| compound | symmetry | case | functional | remark | result |
|---|---|---|---|---|---|
| reaction of H<sub>2</sub>O with Si(GeH<sub>3</sub>)<sub>4</sub> in water to give Si(OH)(GeH<sub>3</sub>)<sub>3</sub> and GeH<sub>4</sub> | - | purely implicit solvation in pure water, undissociated molecules at 1 M | DLPNO-CCSD(T)/CBS//B3LYP-D4 plus ωB97M-V/SMD solvation | checked against only a few measurements | Δ<sub>r</sub>G(25 °C) -34.1 kJ mol⁻¹ |
| an O vacancy holding one H in amorphous In-Ga oxide (In:Ga = 2:1) | - | charge -1, with H bonded to In at 1.79 Å, In at 2.02 Å, and 2.83 Å from the nearest O | DFT (r2SCAN) | a learned potential made the glass; this method's wavenumbers just missed their lab check | maximum harmonic vibrational wavenumber of H 1566 cm⁻¹; Bader net charge on hydrogen -0.42 e |
| ring-opening reaction of cyclo[C(CC)CCC(CH<sub>3</sub>)(O)CHCH]* to adsorbed CH<sub>3</sub>C(O)CHCHC(CC)CC over Ru(10-11) | - | - | RPBE//rev-vdW-DF2 | not checked against measurements | reaction energy at infinite separation of the adsorbed species -0.25 eV |
| low-density amorphous InGaZnO<sub>4</sub> (5.53 g/cm³) | - | O atom (bonded to 1 Ga and 3 Zn; 3.95 Å from the defect) at an O vacancy (charge 0; the missing O was bonded to 1 In, 1 Ga and 1 Zn; nearest metals Ga at 1.5 Å, Zn at 1.7 Å, In at 2.1 Å, Ga at 2.8 Å and Ga at 3.3 Å) | HSE06 on r2SCAN geometries | such values missed their lab check; a learned potential made the glass | oxygen-17 quadrupolar coupling C_Q -4.05 MHz |
| Hf(NEtMe)4 adsorbed on amorphous HfO2 with 6.7 OH per nm² | - | coverage 0.42 per nm², reacted: HfC12H33N4 (with H from the surface, on O) | rev-vdW-DF2//r2SCAN+rVV10 | not checked against measurements; one small patch, and a learned potential made the glass; other products may be lower | reaction energy for chemisorption from the gas, with reaction at the surface (negative = exothermic) -2.07 eV |
| amorphous In-Ga-Zn oxide (In:Ga:Zn = 2:1:1) | - | 11 non-hydroxyl O atoms (those within 4 Å of the defect) at interstitial H (charge +1; as a hydroxyl; nearest metals Ga at 2.4 Å, In at 2.7 Å, In at 2.8 Å, Ga at 2.9 Å and Zn at 3.0 Å) | DFT (r2SCAN) | not checked against measurements; a learned potential made the glass; without the cell's charged background, about 0.2 eV higher per unit of positive charge | average O 1s XPS binding-energy shift (initial-state approximation, referenced to the same atoms without the defect) 0.14 eV |
| diamond (C) | - | N<sub>C</sub>-V<sub>C</sub> associate, charge -1, spin 1, about C3v symmetry, nucleus: C with 4 C at 1.50 to 1.56 Å, 1.5 Å from the atom with the most spin, mean of 6 alike | hybrid DFT (HSE06) | - | principal ¹³C hyperfine coupling constant of smallest magnitude -4.99 MHz; ¹³C hyperfine tensor eigenvalue with the second-largest absolute value -7.90 MHz; largest-magnitude principal component of the carbon-13 HFC tensor -8.26 MHz; core-polarization correction to the ¹³C Fermi-contact hyperfine coupling 0.75 MHz |
| HfV2H4 | I41/a | r2SCAN structure | HSE06 + Boltzmann transport with a constant mean free path | not checked against measurements | [ρ(B) − ρ(0)]/ρ(0) (orbital, B ⊥ J, mean of three axes, Bλ = 100 T nm) 1.4 %; [ρ(B) − ρ(0)]/ρ(0) (orbital, B ⊥ J, mean of three axes, Bλ = 1000 T nm) 41 %; orbital Δρ/ρ (B ∥ I, three-axis average, Bℓ = 100 T nm) 0.86 %; orbital Δρ/ρ (B ∥ I, three-axis average, Bℓ = 1000 T nm) 18 % |
| H_i in a-In-Zn-O (In:Zn = 1:3) | - | q = -1, H–Zn = 1.68 and 1.73 Å, nearest O at 2.52 Å from H | DFT (r2SCAN) | a learned potential made the glass; this method's wavenumbers just missed their lab check | maximum harmonic vibrational wavenumber of H 1569 cm⁻¹; Bader net charge on hydrogen -0.42 e |
| homolytic cleavage of the Pt–Br bond in gaseous PtBr | - | - | ωB97M-V//ωB97X-D3(BJ) | not checked against measurements; a ground state's spin is unsure | dissociation energy at 0 K 2.89 eV |
| gas-phase electron-impact dissociative ionization BF<sub>3</sub>(OH<sub>2</sub>) + e⁻ → H<sub>2</sub>O⁺ + BF<sub>3</sub> + 2e⁻ | - | - | B2GP-PLYP-D3(BJ)//ωB97X-D3(BJ) | not checked against measurements | thermochemical threshold at 0 K 12.76 eV |
| β-Si<sub>3</sub>N<sub>4</sub> | - | point defect C<sub>i</sub>, N↑ − N↓ equivalent to 1 μB at q = +1 and 2 μB at q = 0, higher-lying local minimum at q = +1 | HISS | from an extrapolated curve; such values missed their lab check | structural relaxation energy of the q = +1 state from the atomic positions of the q = 0 state 2.13 eV |
| single gas-phase pair of neutral Br and Mo atoms | - | collision treated classically, repulsive wall only, lowest state found, as a function of relative translational energy | scalar-relativistic MP2 | not checked against measurements | transport cross section at 100 eV 4.70 Å²; transport cross section at 300 eV 2.95 Å²; transport cross section at 1000 eV 1.57 Å²; transport cross section at 3000 eV 0.829 Å² |
| alpha-GaN | - | Sc<sub>Ga</sub>-V<sub>Ga</sub> associate, M<sub>tot</sub> = 1 μ_B at q = -2, M<sub>tot</sub> = 0 μ_B at q = -3 | DFT (r2SCAN) | such energies were too low in their lab check | vertical optical emission energy, conduction band to defect, charge -2 before capture 0.17 eV; optical ionization energy (vertical) for electron detrapping from charge -3 1.04 eV; vertical transition energy for radiative hole capture, initial charge state -3 1.33 eV; vertical hole photoionization energy of the defect in charge state -2 2.20 eV |
| the gas-phase ligand exchange Al(CH3CH(CH3)O)(CH3)2 + Zn(C2H5)2 → Al(CH3CH(CH3)O)(C2H5)(CH3) + Zn(C2H5)(CH3) | - | - | collision-limit rate theory on PBE0-D3(BJ)//ωB97X-D3(BJ) | not checked against measurements; no saddle was found, and the real rate may be far lower | common logarithm of an upper bound on the second-order rate coefficient in cm³ molecule⁻¹ s⁻¹ at 100 °C in the infinite-pressure limit -9.8; common logarithm of an upper bound on the second-order rate coefficient in cm³ molecule⁻¹ s⁻¹ at 200 °C in the infinite-pressure limit -9.7; common logarithm of an upper bound on the second-order rate coefficient in cm³ molecule⁻¹ s⁻¹ at 300 °C in the infinite-pressure limit -9.7; common logarithm of an upper bound on the second-order rate coefficient in cm³ molecule⁻¹ s⁻¹ at 400 °C in the infinite-pressure limit -9.7 |
| gas-phase reaction Ti(iPr)Cl3 → TiHCl3 + propene | - | - | CCSD(T)//PBE0-D3(BJ) | not checked against measurements | reaction enthalpy at 298 K 143.9 kJ mol⁻¹ |
| an isolated pair of neutral Y and Te atoms | - | lowest electronic state found, head-on collision, by centre-of-mass energy | scalar-relativistic Hartree-Fock | not checked against measurements | closest-approach distance at 1 eV 2.161 Å; closest-approach distance at 3 eV 2.066 Å; closest-approach distance at 10 eV 1.869 Å; closest-approach distance at 30 eV 1.596 Å; closest-approach distance at 100 eV 1.254 Å; closest-approach distance at 300 eV 0.962 Å |
| amorphous SiO<sub>2</sub> with 4.1 OH per 100 Å² of surface | - | reaction O-H* + RuO4 → O-RuO3(OH)* at a full inhibitor layer of 1,2,4-triazole (bound by triazole + OH* → C2H2N3* + H2O; 3.4 per nm²), supercell area of 1.45 nm² | r2SCAN+rVV10 | not checked against measurements; one patch of a glass that a learned potential made; the slab has a lower form | ΔE<sub>rxn</sub> (separated reactants → adsorbed products) 1.22 eV |
| the reaction AlF* + H* → Al* + HF* on Mo(110) | - | - | optB88-vdW//rev-vdW-DF2 | the same calculation in rev-vdW-DF2 missed its lab check | E<sub>act</sub> vs. separately adsorbed reactants 2.45 eV |
| the reaction TiCl4* + AlCl2* → AlCl3* + TiCl3* on Al-terminated Al3Ti(110) | - | - | rev-vdW-DF2 | - | TS Ti···Cl distance (bond cleavage) 3.44 Å; length of the forming Cl-Al bond in the transition state 2.31 Å; rigid-slab imaginary frequency at the first-order saddle point, given as a positive number 19 cm⁻¹; net Bader charge on the adsorbate in the activated complex -2.24 e; zero-point vibrational energy correction to the forward reaction barrier -0.01 eV |
| Sc-doped antipolar orthorhombic Pbca ZrO<sub>2</sub> with 6.25% Sc on the cation sites and 1.56% charge-compensating O vacancies on the O sites | - | +3% biaxial strain relative to the polar phase's (001) plane, lowest-energy orientation for this phase, one Zr<sub>30</sub>Sc<sub>2</sub>O<sub>63</sub> SQS cell | DFT (r2SCAN) | not checked against measurements | minimum pseudocubic lattice parameter 4.928 Å; intermediate-length cell edge in the pseudocubic setting 5.223 Å; length of the longest pseudocubic cell edge 5.434 Å |
| gas-phase dissociative electron attachment e⁻ + AlCl2(NHMe) → AlCl(NHMe)⁻ + Cl | - | - | r2SCAN-D4//ωB97X-D3(BJ) | not checked against measurements | thermochemical threshold at 0 K 3.48 eV |
| O vacancy with 2 of its neighboring O swapped for 2 N, near the a-Al<sub>2</sub>O<sub>3</sub>/a-InGaZnO<sub>4</sub> interface | - | depth in a-Al<sub>2</sub>O<sub>3</sub> = 2.0 Å, relative to interface 1 | HISS | one site in one model; includes a wider rearrangement of the stack; the same calculation in HSE06 missed its lab check | thermodynamic transition level ε(+3/+1) relative to the valence band maximum of amorphous InGaZnO<sub>4</sub> 2.14 eV |
| pristine W(110) | - | reaction Hf(NMe2)4 → C8H23HfN4* + H* (by C-H scission; Hf(NMe2)4 = tetrakis(dimethylamido)hafnium) at a full inhibitor layer of (diethylamino)trimethylsilane (bound by SiMe3(NEt2) → SiC7H18N* + ½ H2; 2.0 per nm²), supercell area of 1.48 nm² | r2SCAN+rVV10 | not checked against measurements; the inhibitors move aside, over an unknown barrier | ΔE<sub>rxn</sub> (separated reactants → adsorbed products) -0.14 eV |
| vacancy-compensated Gd-doped Hf<sub>0.5</sub>Zr<sub>0.5</sub>O<sub>2</sub> (monoclinic, P21/c) with 6.25% Gd on cation sites and 1.56% vacancies on O sites | - | +3% biaxial strain relative to the polar phase's (001) plane, lowest-energy orientation for this phase, one Hf<sub>15</sub>Zr<sub>15</sub>Gd<sub>2</sub>O<sub>63</sub> SQS cell | r2SCAN+rVV10 | not checked against measurements | minimum pseudocubic lattice parameter 5.128 Å; intermediate-length cell edge in the pseudocubic setting 5.210 Å; length of the longest pseudocubic cell edge 5.427 Å |
| Heusler Ni<sub>2</sub>NbGa | - | DFT-r2SCAN optimised crystal structure | LAK + Boltzmann transport with a constant mean free path | the same calculation in r2SCAN missed its lab check; the lattice has imaginary phonons at 295 K in one or more functionals | normal Hall coefficient at 295 K (low field, negative for n-type conduction) 3.04 ×10⁻¹⁰ m³/C |
| Si (Fd-3m) with C on 0.463% of the Si sites (2.3×10²⁰ cm⁻³) | - | periodic array of neutral dopants, at the undoped r2SCAN lattice, no spin-orbit coupling | LAK on r2SCAN geometries | not checked against measurements | scattering potential of the dopant for conduction electrons (product of cell volume and r.m.s. matrix element, wave vector change 0.39 Å⁻¹, 0.00 eV from the band edge) 32 eV Å³ |
| a-InGaZnO (In:Ga:Zn = 3:1:2) | - | O atom (bonded to 2 In, 1 Ga and 1 Zn; 3.38 Å from the defect) at interstitial H (charge -1; as H on metal; nearest metals Ga at 1.8 Å, In at 1.8 Å, Zn at 2.9 Å, In at 3.0 Å and In at 3.3 Å) | HSE06 on r2SCAN geometries | such values missed their lab check; a learned potential made the glass; usually not the lowest form at this charge | oxygen-17 quadrupolar coupling C_Q 3.24 MHz |
| zinc-blende SiGe | F-43m | vacancy of Si, an ordered alloy, net spin 1 μB at charge +1 and 0 μB at charge 0 | DFT (r2SCAN) | the spin is unsure; from an extrapolated curve; such barriers missed their lab check, and real ones can be far lower | E<sub>b</sub> (Marcus), electron capture, q = +1 0.88 eV; Marcus-theory energy barrier to hole capture, initial charge 0 0.02 eV |
| the gas-phase dissociative electron attachment e⁻ + GeCl3(OSiMe3) → GeCl3⁻ + OSiMe3 | - | - | r2SCAN-D4//ωB97X-D3(BJ) | not checked against measurements | thermochemical threshold at 0 K 0.43 eV |
| monoclinic (P21/c) HfO2 with Y on 3.12% of the cation sites and Nb on 3.12% of the cation sites | - | stress-free, one quasi-random Hf30YNbO64 cell | DFT-LDA | not checked against measurements | ⟨ε<sub>∞</sub>⟩ 5.03 |
| cubic Pt | Fm-3m | adsorbed atomic H on the (111) surface, vicinal (332) face without reconstruction, 12.8 Å terraces separated by close-packed B ledges (triangular microfacets), one hydrogen atom per 8.3 Å of ledge, H occupying an hcp hollow at the ledge and bonding to 1 ledge and 2 terrace Pt | DFT (PBEsol) | - | height h above the ideal (unrelaxed) step edge 0.93 Å; Δx from the unrelaxed step edge (+x towards the lower terrace) -1.72 Å; shortest H-Pt interatomic distance 1.84 Å |